1. ferroelectric LiTaO₃ (space group R3c), Ti dopant on a Li site: HSE (3+/2+) triple donor level above the valence band 3.62 eV, (3+/2+) triple donor level below the conduction band 1.78 eV, (2+/+) double donor level above the valence band 4.66 eV, (2+/+) double donor level below the conduction band 0.74 eV
2. tetragonal PbO, vanadium dopant on a Pb site, at the defect's most favorable μ limit: r2SCAN+rVV10 with HSE06 band edges (remark: further charges may be stable) defect formation energy with EF halfway between the VBM and CBM 2.08 eV
3. tetragonal Al₂CS (space group I4̄2d), F dopant on a S site, at the defect's most favorable μ limit: r2SCAN with HSE06 band edges defect formation energy with EF halfway between the VBM and CBM 0.96 eV
4. SrSnS2 (space group P21/c), (010) surface, ending in SrSnS over S: r2SCAN+rVV10 E_surf 0.43 J/m2
5. ZrS₁.₄₈₇O₀.₅₁₃ (space group P3̄m1), randomly mixed alloy: HSE calculated band gap including spin-orbit coupling 2.20 eV
6. zircon-type HfSiO₄, Fe diffusing interstitially, q = 0, unpaired electrons: 2: HSE (remark: this method missed its lab check) activation energy for migration along [0 0 1] 0.42 eV
7. MgGa2SiAs4 (space group I-42m), (102) surface, ending in MgGa2SiAs4 over MgGa2SiAs4: r²SCAN E_surf 0.72 J/m2
8. orthorhombic CdP₂, Se dopant on a P site, Wyckoff position 4a (0.01, 0.73, 0.15): r2SCAN with HSE06 band edges (remark: further charges may be stable) full width at half maximum of the emission band at 300 K for hole capture at charge -1 0.34 eV
9. y-Y₂Si₂O₇: r²SCAN ΔE_hull 33 meV atom⁻¹, atomization energy per atom 6.88 eV atom⁻¹, mass density 4.00 g/cm3 [lab value: Y2Si2O7 (phase not stated): density 4.06 g/cm³]
10. SrZn2P2 (space group P-3m1), (10-12) surface, ending in P over Zn, from the bulk band edges: HSE conduction band minimum below the vacuum level 3.05 eV
11. Ca2ZnSi3 (space group Fmmm), (001) surface, ending in half a plane of Ca over ZnSi: r²SCAN E_surf 1.11 J/m2
12. tetragonal HfNi₄P₂ (space group P4₂/mnm), dilute N dopant on a P site: r²SCAN E_sol at the solubility limit 2.63 eV, ΔV on adding the solute -0.9 Å³ per solute atom
13. monoclinic HfZrSe₄ (space group C2/m): r2SCAN+rVV10 calculated single-layer band gap 0.84 eV, calculated minimum direct band gap of the monolayer 0.86 eV, calculated monolayer band gap with spin-orbit coupling 0.67 eV
14. orthorhombic CdZnS₂ (space group Pna2₁), S-on-Zn antisite defect: DD-RSH-CAM (2+/+) double donor level above the valence band 0.56 eV, (2+/+) double donor level below the conduction band 2.77 eV, (+/0) donor level above the valence band 1.09 eV, (+/0) donor level below the conduction band 2.24 eV, (0/−) acceptor level above the valence band 2.38 eV, (0/−) acceptor level below the conduction band 0.95 eV
15. monoclinic Ca₂V₂O₇ (space group C2/m), O vacancy, direct coordinates 0 0 0.5, Wyckoff symbol 2c: r2SCAN with HSE06 band edges (remark: further charges may be stable) ZPL (h⁺ capture at q = +1) 3.41 eV, reorganization energy for hole capture by the q = +1 defect 0.97 eV, average vibrational quantum for hole capture by a center of charge +1 83 meV, Huang–Rhys factor S (lower bound, hole capture, q = +1) 11.7, ΔEb (classical, nonradiative hole capture, q = +1) 1.53 eV, Eem (radiative h⁺ capture, initial charge +1) 2.44 eV
16. orthorhombic LaOS (space group Cmce): r²SCAN formation energy from the elements -2.90 eV atom⁻¹